Calculated properties

Formula & Space group & Case & Functional & Remark & Result \\
\hline
tetragonal PdCuAsO & #129 & +1.5% biaxial strain in the (001) plane & DFT-r2SCAN & doubtful & E$_{strained}$ − E$_{unstrained}$ 4.515 meV/atom \\
Al6AsP5 & Cm & +1% uniaxial strain along [001] & GFN1-xTB (tight binding) & - & E$_{strained}$ − E$_{unstrained}$ 0.646 meV/atom; longitudinal stress in uniaxial tension (+) or compression (−) 0.968 GPa \\
hexagonal elemental nitrogen (N) & #194 & -1% biaxial strain in the (0001) plane & PET-OMat-S+D3(BJ) (machine-learned potential) & - & E$_{strained}$ − E$_{unstrained}$ 0.059 meV/atom; mean in-plane stress σ$_∥$ (positive = tensile) -0.075 GPa \\
MgSiO3 post-perovskite & Cmcm & +1.2% uniaxial strain along [100] & DFT-r2SCAN & - & E$_{strained}$ − E$_{unstrained}$ 2.029 meV/atom; longitudinal stress in uniaxial tension (+) or compression (−) 7.104 GPa \\